Calculated properties

Compound & Space group & System & Functional & Mean a-axis lattice parameter in terms of the host cell [angstrom] \\
\hline
TiN & Fm$\bar{3}$m & ordered alloy with O substituting for 1 of 8 N atoms, neutral Ti8N7O cell of symmetry Fm-3m & r²SCAN & 4.240 \\
InP & F-43m & ordered alloy with B on 1 of 8 In sites, neutral In7BP8 cell of symmetry F-43m & PBEsol & 5.716 \\
Cu & Fm$\bar{3}$m & ordered alloy with Cr substituting for 1 of 16 Cu atoms, neutral Cu$_{15}$Cr cell, space group Im-3m & PBEsol & 3.582 \\
W & Im$\bar{3}$m & ordered alloy with P substituting for 1 of 16 W atoms, W$_{15}$P (Pm-3m), neutral cell & PBEsol & 3.137 \\
GaAs & F$\bar{4}$3m & ordered alloy with Te substituting for 1 of 8 As atoms, neutral Ga$_8$As$_7$Te supercell, space group F$\bar{4}$3m & RPBE & 5.921 \\